Formula & Symmetry & System & Method & Result \\
\hline
β-gallium monoselenide & - & carriers: electrons & PBEsol, with HSE06's band energies & acoustic phonons' share of the electrons' resistance, to the nearest 5% 10 %; electrons' density-of-states mass on HSE06's bands 0.26 mₑ \\
LiSmS$_2$ & R-3m & carriers: both & PBEsol, with HSE06's band energies & acoustic phonons' share of the electrons' resistance, to the nearest 5% 0.0 %; electrons' density-of-states mass on HSE06's bands 1.10 mₑ; hole mobility from full matrix elements, along the best axis 40 cm²/(V s); hole mobility in the basal plane, where the crystal is tetragonal, trigonal or hexagonal 9 cm²/(V s); hole mobility along c, where the crystal is tetragonal, trigonal or hexagonal 40 cm²/(V s); weighted hole mobility, the mobility times the density-of-states mass to the power 3/2 45 cm²/(V s) \\
RbInTe$_2$ & I4/mcm & carriers: electrons & PBEsol, with HSE06's band energies & acoustic phonons' share of the electrons' resistance, to the nearest 5% 0.0 %; electrons' density-of-states mass on HSE06's bands 0.30 mₑ \\
BeNH & P4/nmm & carriers: electrons & PBEsol, with HSE06's band energies & acoustic phonons' share of the electrons' resistance, to the nearest 5% 50 %; electrons' density-of-states mass on HSE06's bands 0.51 mₑ \\
KNbS$_2$ & P6$_3$/mmc & carriers: electrons & PBEsol, with HSE06's band energies & acoustic phonons' share of the electrons' resistance, to the nearest 5% 5 %; electrons' density-of-states mass on HSE06's bands 2.00 mₑ \\